First-principles data

atomic oxygen incorporated interstitially just below the (111)-oriented Rh surface, the most weakly bound atom of an adsorbed layer of 5.3 O atoms/nm² (3 per cell), with the others left on the surface, most stable site up to 2.15 Å deep
functional: rev-vdW-DF2
O vib. freq. (fixed host, min. of 3 modes): 506 cm-1
middle of the three vibrational frequencies of O (host atoms fixed): 599 cm-1
O vibrational frequency (highest of three modes, frozen lattice): 627 cm-1

α-quartz silica in No. 154, boron–arsenic complex (B$_{Si}$–As$_{Si}$), charge -1, spin 1/2, about C1 symmetry, nucleus: O with 1 Si at 1.61 Å and 1 As at 1.75 Å, 1.75 Å from the atom with the most spin
functional: HSE06
remark: this charge is never the stable one
¹⁷O A-tensor eigenvalue of smallest magnitude: -16.8 MHz
intermediate-magnitude principal value of the ¹⁷O hyperfine tensor: -17.0 MHz
largest-magnitude principal value of the ¹⁷O hyperfine tensor: -38.6 MHz
core spin-polarisation contribution to A$_{iso}$(¹⁷O): 5.03 MHz

gaseous SiMe3(NiPr2), name: (diisopropylamino)trimethylsilane
functional: ωB97X-D3(BJ)
centre-to-ligand Si–C distance: 1.878 Å
silicon–nitrogen distance: 1.734 Å
smallest C–Si–C bond angle: 107 degrees
∠(C–Si–C)_max: 108 degrees
smallest C–Si–N bond angle: 109 degrees
maximum bond angle θ(C-Si-N): 113 degrees

Al-segregated Mo(110)/3C-SiC(111) coincidence interface, Si-terminated, one solute atom per 0.84 nm², matched at 6:5 surface cells, rotated by 19.5°, SiC strained by 2.3% and 0.2%
functional: r2SCAN
remark: this method missed its lab check; an idealized interface, with no sites tried inside the SiC
Rice-Wang embrittlement energy per solute atom, signed negative for embrittlers and positive for cohesion enhancers, solute ending up on the Mo fracture surface: -1.07 eV
ΔW$_{sep}$ per unit area, solute staying with the Mo slab on separation: -0.20 J m-2

reaction Al(EtCp)(CH3)* → Al(CH3)* + (EtCp)* on Al/Ni-terminated NiAl(110)
functional: RPBE//rev-vdW-DF2
remark: this method puts whole depositions too far uphill
energy change of the surface reaction, each species adsorbed on its own: 0.13 eV

Sc in place of one Al atom in the top plane of the Al/Sc-terminated Al3Sc(111) surface
functional: r²SCAN+rVV10 on rescaled rev-vdW-DF2 geometries
remark: the same calculation in rev-vdW-DF2 missed its lab check on pure metals
formation energy of substitutional Sc on the Al site (referenced to the elemental solids): 0.26 eV
segregation energy relative to the equivalent site 4.9 Å below the surface (negative if this site is favored): -0.57 eV

clean C54-TiSi$_{2}$(001) surface, reaction [C4H9O3P]* + Ru(tmm)(CO)3 → [C4H9O3P]Ru(tmm)(CO)2* + CO (Ru(tmm)(CO)3 = tricarbonyl(trimethylenemethane)ruthenium) at a full inhibitor layer of butylphosphonic acid (bound by BuPO3H2 → PC4H10O3* + H*; 3.8 per nm²), 1.57 nm² cell, gas at 10 Pa
functional: transition-state theory on optB88-vdW//r²SCAN+rVV10
remark: not checked against measurements; the slab has a lower form; with estimated vibrations
Arrhenius parameter E$_{a}$ for the rate constant from the adsorbed state at 250 °C: 2.08 eV
common logarithm of the forward reaction rate coefficient (per second, from the adsorbed state) at 250 °C: -8.6
log k$_{b}$ (base 10, backward reaction, s⁻¹) at 250 °C: 11.0
log10 γ (γ = reaction probability per collision) at 250 °C: -18.1

HfI4 adsorbed on bare anatase TiO2(101), coverage 0.86 per nm², intact
functional: HSE06-D3//r²SCAN+rVV10
remark: not checked against measurements
adsorption energy, negative when adsorption is favourable: -3.22 eV

gas-phase ion-pair formation e⁻ + MnMe(CO)4 → MnMe(CO)3⁻ + CO⁺ + e⁻
functional: r²SCAN-D4//ωB97X-D3(BJ)
remark: not checked against measurements; the double hybrid and the other functionals disagree
minimum energy thermochemically required for the reaction at 0 K: 13.46 eV

the gas-phase reaction SeH(NiPr2) → SeH + NiPr2
functional: PBE0-D3(BJ)
remark: not checked against measurements
bond dissociation enthalpy at 298 K: 187.1 kJ mol⁻¹
ΔS(298 K, 1 bar) for the reaction: 166 J/(mol K)

free-standing ($\bar{1}$01) slab of monoclinic (P21/c) Hf$_{0.5}$Zr$_{0.5}$O$_{2}$ with 8 cation layers, Hf and Zr in alternate planes, with 3 × (O replaced by NH) on each face per 35 Å² cell
functional: one-shot HSE06 on r²SCAN+rVV10 orbitals and geometries
remark: not checked against measurements
surface energy γ (mean of both faces, relative to the crystal and free NH3 and H2O at 0 K): 2.68 J m-2
E$_{rel}$ w.r.t. bulk monoclinic P21/c, NH$_{3}$(g) and H$_{2}$O(g) at 0 K: 731.7 meV per cation
energy of reaction of the bare film with NH$_{3}$ to release H$_{2}$O, per O replaced by NH (exothermic if negative): 0.920 eV

Si(100)-(2×1), with one H on each dimer atom, carrying the product of MoO2Br2 → MoOBr2(H)* + O* (with what it took from the surface in brackets), reaction MoHOBr2* + H2 → MoH2Br2(OH)*, 1.18 nm² cell
functional: r²SCAN+rVV10
d$_{TS}$(H–O) of the bond formed in the reaction: 1.22 Å
d$_{TS}$(Mo–H) of the bond formed in the reaction: 1.79 Å
H-H distance at the transition state, for a bond that the reaction breaks: 1.11 Å
minimum possible magnitude of the transition state's imaginary frequency: 1492 cm-1

hydroxyl-covered α-Al$_{2}$O$_{3}$(0001) surface bearing 15.3 bridging OH groups nm⁻², reaction O-H* + (O)2Hf(NEtMe)2* → (O)3Hf(NEtMe)* + HNEtMe (later ligand exchange; following O-H* + Hf(NEtMe)4 → O-Hf(NEtMe)3* + HNEtMe and then O-H* + O-Hf(NEtMe)3* → (O)2Hf(NEtMe)2* + HNEtMe; the grafted Hf is bonded to two O and one OH of the surface), 1.37 nm² cell
functional: HSE06-D3(BJ)//r²SCAN+rVV10
remark: not checked against measurements
ΔE to the non-interacting products (reaction energy): 0.09 eV
reaction energy ΔE before by-product desorption, products adsorbed: -0.89 eV
desorption energy of the gaseous product: 0.97 eV

Si(001) channel with La-doped HfO$_{2}$/SiO$_{2}$ as gate dielectric, Si atom (bonded to 3 Si at 2.35 to 2.42 Å; 0.0 Å from the defect's centre; 0.4 Å into the Si from the Si/SiO2 interface at the channel's lower face) at a Si dangling bond (backed by three Si) (charge -1; 0.4 Å into the Si from the Si/SiO2 interface at the channel's lower face) in a stack
functional: PBEsol ΔSCF on HSE06 geometries
remark: atoms' shifts narrowly missed their lab check; one small model of the interface; the frozen core made Si's shifts 12% too large in test molecules
silicon 2p core-electron binding energy relative to its average inside the Si with the defect absent: -1.31 eV
initial-state part of ΔE$_{B}$(Si 2p) w.r.t. the mean E$_{B}$ of interior sites in the Si with the defect absent: -1.19 eV
screening contribution to the Si 2p binding-energy shift with respect to the average inside the silicon without the defect: -0.12 eV

K adatom on a free-standing 1T-PtS$_{2}$ monolayer containing a single top-layer S vacancy, where it lands from above
functional: r²SCAN+rVV10
remark: this method missed its lab check
signed height from the midplane of the layer, positive above: 2.82 Å

bare Ir(111), reaction BuSH → SBu* + H* (by S-H scission; BuSH = butanethiol), 1.02 nm² cell, gas at 10 Pa
functional: transition-state theory on optB88-vdW//r²SCAN+rVV10
remark: r2SCAN+rVV10 missed its lab check on sticking probabilities
log10 of the net rate per site in s⁻¹ at 150 °C, for this reaction in the absence of competing ones: 4.4
log10 of the net rate per site in s⁻¹ at 250 °C, for this reaction in the absence of competing ones: 4.4
log10 of the net rate per site in s⁻¹ at 350 °C, for this reaction in the absence of competing ones: 4.3
log10 of the net rate per site in s⁻¹ at 450 °C, for this reaction in the absence of competing ones: 4.3